surface step CHCHC(C)O* + O* → CCHC(C)O* + OH* on the (101̄5) face of ruthenium; rev-vdW-DF2; breaking C-H bond distance at the TS: 1.43 Å; transition-state H–O distance for the bond being formed: 1.30 Å; magnitude of the TS imaginary frequency with the slab atoms held fixed: 1583 cm^-1; net QTAIM charge on the adsorbate in the transition state: -1.99 e; ΔZPE‡ (forward): -0.10 eV